antipolar orthorhombic (Pbca) ZrO2 with N on 1.56% of the anion sites and F on 1.56% of the anion sites, stress-free, Zr32O62NF cell by r²SCAN+rVV10 -> ECN(F) 3.0, average length of bonds to F 2.259 Å